Simulation summary

With DFT-HSE06, we obtain for MgYPt4 (space group F-43m) (on the lattice of MgYNi4) a lowest zone-center optical phonon frequency (negative if imaginary) of -74.53 cm⁻¹. With DFT-HSE06, we obtain for TaPt (space group P4/nmm) a lowest zone-center optical phonon frequency (negative if imaginary) of 118.2 cm⁻¹. Calculations on Sr2TaNO3 (space group Cmcm) (-2.4% biaxial strain in the (010) plane) with DFT-PBEsol yield a lowest zone-center optical phonon frequency (negative if imaginary) of -67.05 cm⁻¹. With DFT-PBEsol, we obtain for La₂ScAg (space group P4mm) a lowest zone-center optical phonon frequency (negative if imaginary) of 59.79 cm⁻¹. Calculations on Li3SbS4 (space group P-43m) with DFT-PBEsol yield a lowest zone-center optical phonon frequency (negative if imaginary) of 113.8 cm⁻¹. With MACE-MPA-0 (machine-learned potential), we obtain for Sc₃C₂ (space group P3̄m1) (under 5 GPa) a lowest zone-center optical phonon frequency (negative if imaginary) of 146.9 cm⁻¹. With SevenNet-l3i5 (machine-learned potential), we obtain for CrCdAlF₆ (space group P312) (remark: doubtful: it relaxed to a cell whose proportions differ from the given one's by over 8%) a lowest zone-center optical phonon frequency (negative if imaginary) of 24.30 cm⁻¹. With SevenNet-0 (machine-learned potential), we obtain for Mg₄AuAg₂ (space group R3̄m) a lowest zone-center optical phonon frequency (negative if imaginary) of 54.73 cm⁻¹.